indium-doped wurtzite AlN (25% of cation sites), relaxed lattice parameters and positions (zero stress), one Al36In12N48 SQS, no configurational averaging by HSE06 on r²SCAN+rVV10 geometries (remark: this method missed its lab check) => calculated energy gap (counting any defect levels) 3.70 eV